Computed values

Compound  Functional  Remark  Result
P-4m2 AlInP2(112) [zincblende (110)] on I-42d ZnSnAs2(110), fit 3  r²SCAN+rVV10 with HSE06 band edges  not checked against measurements  valence offset (film less substrate) -0.87 eV; conduction offset (film less substrate) 0.67 eV
Ti5Si3 on β-Ga2O3(001)  DFT (r2SCAN)  -  interface energy -1.15 J/m²
rutile-structured MgF2(110) covered by Ga(010)  r²SCAN+rVV10  -  spacing 1.94 Å
film of GaAs(111)B on hexagonal CdS(10-10)  r²SCAN+rVV10  -  work of separation 1.05 J/m²; shortest distance across 2.34 Å; interface dipole -0.57 eV